Task: estimate the LDA result for RuSi (space group P-6m2).
Answer: atomic volume 12.9 Å3/atom

Task: estimate the PBEsol result for ilmenite-type O3TiZn (+1.2% isotropic strain within the (11-20) plane).
Answer: atomic volume 10.4 Å3/atom

Q: What does r2SCAN give for Sn2SeTe (space group Pmn21) (on the lattice of Ge2SeTe)?
A: The calculated band-gap energy is 0.00 eV.

In experiments on Ge (Fd-3m), the bulk modulus is 75.2 GPa (single crystal, 298 K, from single-crystal stiffnesses).
Task: estimate the PBEsol result for hexagonal-diamond Ge.
Answer: bulk modulus B0 68 GPa

Q: What does revPBE give for B2Ir2Zn (space group I4/mmm) (-3.6% isotropic strain within the (001) plane) (remark: doubtful)?
A: The energy relative to the unstrained structure is 28.79 meV per atom.

Task: estimate the r2SCAN result for PtSi2Ta (space group P4/mmm).
Answer: calculated band-gap energy 0.00 eV

Q: What does rev-vdW-DF2 give for ordered GeS0.25Se0.75 (space group Pm) (ε_[100] = +1%, uniaxial)?
A: The atomic volume is 23.0 Å3/atom.

Task: estimate the PBE+D3(BJ) result for ZrSnS3Se (space group P3m1) (-1.2% biaxial strain in the (0001) plane).
Answer: energy relative to the unstrained structure 3.239 meV per atom and average of the two in-plane principal stresses (tension taken as positive) -1.862 GPa

Q: What does MACE-MPA-0 (machine-learned potential) give for ordered Ta0.25Nb0.75P (space group C2)?
A: The polycrystalline shear modulus in the Voigt-Reuss-Hill approximation is 115.9 GPa and the aggregate Young's modulus Y (VRH) is 293.2 GPa.

Q: What does PBEsol give for Zr2MoNb2N5 (space group R3m)?
A: The ΔHf is -1.33 eV atom⁻¹.

Task: estimate the r2SCAN result for C2Mo3N4Ti3 (space group P3m1).
Answer: density of electronic states g(E) within roughly 0.4 eV on either side of the Fermi level 0.399 states/eV per atom

Task: estimate the LDA result for CuAu-I ordered InGaAs2 (space group P-4m2) (at 6 GPa).
Answer: atomic volume 22.9 Å3/atom

Task: estimate the PBE result for LaLuO8Ta2 (space group C2) (+1% isotropic strain within the (001) plane).
Answer: atomic volume 13.2 Å3/atom

Q: What does GFN1-xTB (tight binding) give for ordered W0.5Mo0.5S2 (space group Pm) (-2.4% isotropic strain within the (001) plane)?
A: The density of electronic states g(E) within roughly 0.4 eV on either side of the Fermi level is 0.301 states/eV per atom.

Task: estimate the GFN1-xTB (tight binding) result for W3MoS8 (space group P-6m2) (+0.75% biaxial strain in the (0001) plane).
Answer: directionally averaged hole effective mass (harmonic mean) 0.674 m_e, energy relative to the unstrained structure 1.374 meV per atom and average of the two in-plane principal stresses (tension taken as positive) 1.671 GPa

Q: What does r2SCAN give for GeMoSi5W2 (space group Cm)?
A: The ΔHf is -0.27 eV atom⁻¹.